compound  system  theory  remark  result
shorted capacitor of wurtzite Al0.67Sc0.33N (0001) between a molybdenum (110) bottom electrode and a tungsten (110) top electrode  8 cation planes thick, ordered alloy with zigzag chains of the rarer cation, bcc Mo and bcc W strained to fit the film, abrupt single-domain model, polarized away from the top interface  TASK on r2SCAN+rVV10 geometries  the same calculation in HSE06 missed its lab check  electron barrier (interface that the polarization points away from) 1.29 eV; electron barrier (interface that the polarization points toward) 1.77 eV; hole barrier (interface that the polarization points away from) 2.68 eV; hole barrier (interface that the polarization points toward) 2.21 eV
shorted capacitor of tetragonal (P42/nmc) ZrO2 (100) between O-ended IrO2(100) electrodes  8 cation planes thick, clamped to the polar phase's lattice, pseudocubic indices, fourfold axis in the plane along the polar phase's long axis, rutile IrO2 strained to fit the film, single domain  PBEsol with a finer k-mesh on r2SCAN+rVV10 geometries  the same calculation in HSE06 missed its lab check  electron barrier (mean of both interfaces) 2.01 eV; hole barrier (mean of both interfaces) 1.93 eV